Calculated properties

- ordered Mg$_{0.5}$Zn$_{0.5}$O (P4/mmm): HSE06+D3(BJ) calculated largest E$_{g}$ near the Fermi energy 3.450 eV, calculated ε(lowest unoccupied) − ε(highest occupied) 3.450 eV; vs lab value: Mg0.5Zn0.5O (alloy): band gap 4.5 eV (film)
- GeS, antimony on the germanium site in a sheet, 25% Sb doping: rSCAN calculated largest E$_{g}$ near the Fermi energy 0.555 eV, calculated ε(lowest unoccupied) − ε(highest occupied) 0.000 eV